Simulation summary

When an O atom (bonded to 1 In and 2 Ga at 1.85 to 2.23 Å) in amorphous In-Ga oxide (In:Ga = 1:2) (defect-free, quenched sample 2) is calculated with LAK on r²SCAN geometries (remark: such values missed their lab check; a learned potential made the glass), the ¹⁷O C_Q is 6.01 MHz.